Simulation summary

Crystal & Space group & Method & Result \\
\hline
ThMn12-type ZrFe12 & I4/mmm & r²SCAN & Fe–Fe nearest-neighbor distance 2.38 Å; nearest-neighbour bond length d(Zr–Fe) 2.98 Å \\
CaPd5Au6 & No. 65 & r²SCAN & nearest-neighbour bond length d(Pd–Au) 2.78 Å; nearest-neighbour bond length d(Ca–Au) 2.93 Å \\
Ba2MgPd4As3 & No. 115 & r²SCAN & nearest-neighbour bond length d(Pd–As) 2.59 Å; nearest-neighbour bond length d(Mg–Pd) 2.63 Å; nearest-neighbour bond length d(Ba–As) 3.40 Å \\
ZnAl5 & No. 123 & r²SCAN & nearest-neighbour bond length d(Zn–Al) 2.77 Å; Al–Al nearest-neighbor distance 2.81 Å \\
Cs2CaCu3F12 & No. 166 & r²SCAN & nearest-neighbour bond length d(Cu–F) 1.88 Å; nearest-neighbour bond length d(Ca–F) 2.25 Å; nearest-neighbour bond length d(Cs–F) 3.09 Å \\
LaTh4Se5 & No. 12 & r2SCAN+rVV10 & nearest-neighbour bond length d(Th–Se) 2.95 Å; nearest-neighbour bond length d(La–Se) 3.00 Å \\
Rb5Te2Cl2 & No. 64 & r2SCAN+rVV10 & nearest-neighbour bond length d(Rb–Cl) 3.33 Å; Te–Te nearest-neighbor distance 3.38 Å \\
Bi2CuSnS5 & No. 36 & r²SCAN & nearest-neighbour bond length d(Cu–S) 2.29 Å; nearest-neighbour bond length d(Bi–S) 2.63 Å; nearest-neighbour bond length d(Sn–S) 2.65 Å \\